DFT results

When an In atom (with a share of the trapped electrons; neighbours O at 2.18, 2.21 and 2.21 Å; nearest metal Zn at 2.65 Å; 3.98 Å from the defect) at an O vacancy holding one H (charge -1; as H on metal; the missing O was bonded to 2 In and 2 Zn; nearest metals Zn at 1.8 Å, Zn at 1.9 Å, In at 2.1 Å, In at 2.5 Å and Zn at 3.6 Å) in amorphous In-Ga-Zn oxide (In:Ga:Zn = 4:2:3) is calculated with HSE06 on r2SCAN geometries (remark: such values missed their lab check, which had only other elements; a learned potential made the glass; it may ionize in a larger cell; metals trap two of the electrons, and in HSE06 such forms are almost never as stable as charge +1; the sign means little, as η is near 1), the ¹¹⁵In NMR quadrupolar coupling parameter C_Q is 320 MHz and the quadrupolar asymmetry is 0.89.
When an In atom (bonded to 5 O at 2.03 to 2.16 Å) in amorphous In-Ga-O with In:Ga = 2:1 (defect-free, melt-quenched sample 2) is calculated with r2SCAN with semicore states (remark: such values missed their lab check, which had only other elements; a learned potential made the glass), the ¹¹⁵In NMR quadrupolar coupling parameter C_Q is 316 MHz.
When an In atom (bonded to 6 O; 3.45 Å from the defect) at interstitial H (charge +1; as a hydroxyl; nearest metals In at 2.4 Å, Ga at 2.6 Å, In at 2.7 Å, In at 2.9 Å and Ga at 3.2 Å) in amorphous In-Ga oxide (In:Ga = 3:1) is calculated with r2SCAN (remark: such values missed their lab check, which had only other elements; a learned potential made the glass), the ¹¹⁵In NMR quadrupolar coupling parameter C_Q is 155 MHz and the quadrupolar asymmetry is 0.14.
When an In atom (with a share of the trapped electrons; neighbours O at 2.08, 2.15, 2.24, 2.41 and 2.48 Å; nearest metal Ga at 2.58 Å; 1.77 Å from the defect) at an O vacancy holding one H (charge -1; as H on metal; the missing O was bonded to 1 In and 3 Zn; nearest metals Ga at 1.5 Å, In at 1.8 Å, Zn at 2.5 Å, Zn at 2.6 Å and Zn at 3.3 Å) in amorphous In-Ga-Zn-O (In:Ga:Zn = 1:1:4) is calculated with HSE06 on r2SCAN geometries (remark: such values missed their lab check, which had only other elements; a learned potential made the glass; metals trap two of the electrons, and in HSE06 such forms are almost never as stable as charge +1), the ¹¹⁵In NMR quadrupolar coupling parameter C_Q is 353 MHz and the quadrupolar asymmetry is 0.85.
We ran HSE06 on r2SCAN geometries on an In atom (bonded to 4 O; to 5 O without the defect; 2.62 Å from the defect) at an O vacancy holding one H (charge -1; as H on metal; the missing O was bonded to 3 In; nearest metals In at 2.0 Å, In at 2.6 Å, In at 2.9 Å, Zn at 3.1 Å and In at 3.6 Å) in underdense amorphous InGaZnO4 of density 4.75 g/cm³ (remark: such values missed their lab check, which had only other elements; a learned potential made the glass; metals trap two of the electrons, and in HSE06 such forms are almost never as stable as charge +1) and found that its ¹¹⁵In NMR quadrupolar coupling parameter C_Q is 531 MHz.
When an In atom (bonded to 5 O at 2.05 to 2.38 Å) in amorphous In-Ga-Zn-O (In:Ga:Zn = 2:1:1) (defect-free, melt-quenched sample 2) is calculated with LAK on r2SCAN geometries (remark: such values missed their lab check, which had only other elements; a learned potential made the glass), the ¹¹⁵In NMR quadrupolar coupling parameter C_Q is 147 MHz.
When an In atom (neighbours O at 2.07, 2.10, 2.15, 2.15 and 2.23 Å; nearest metal Zn at 2.94 Å; 2.32 Å from the defect) at an O vacancy (charge +2; the missing O was bonded to 3 In and 1 Ga; nearest metals In at 2.3 Å, In at 2.3 Å, Ga at 2.5 Å, In at 2.6 Å and In at 3.4 Å) in amorphous In-Ga-Zn-O (In:Ga:Zn = 5:1:3) is calculated with r2SCAN (remark: such values missed their lab check, which had only other elements; a learned potential made the glass), the ¹¹⁵In NMR quadrupolar coupling parameter C_Q is 319 MHz and the quadrupolar asymmetry is 0.85.
When an In atom (with a share of the trapped electrons; neighbours O at 2.12, 2.15, 2.28, 2.28 and 2.44 Å; nearest metal In at 3.09 Å; 2.09 Å from the defect) at an O vacancy (charge 0; the missing O was bonded to 3 In; nearest metals In at 1.7 Å, In at 2.1 Å, In at 2.3 Å, In at 3.3 Å and In at 4.0 Å) in In2O3 in the amorphous phase is calculated with LAK on r2SCAN geometries (remark: such values missed their lab check, which had only other elements; a learned potential made the glass; the structure isn't a minimum in HSE06; it may ionize in a larger cell), the ¹¹⁵In NMR quadrupolar coupling parameter C_Q is -265 MHz and the quadrupolar asymmetry is 0.84.